Calculated properties

When Ta2W2CN3 in Fmm2 is calculated with MACE-MPA-0 (machine-learned potential), the bulk modulus is 343 GPa.
When AlCo3 in Pm-3m is calculated with EAM (force field), the bulk modulus is 201 GPa.